Calculated properties

gallium(III) nitride, ($\mathrm{Ge_{Ga}}$–$\mathrm{Mg_{Ga}}$) defect complex, q = 0, point group C1
functional: HSE06 at r²SCAN's lattice
mean distance from Mg to 4 N neighbours (for the defect's Mg): 2.043 Å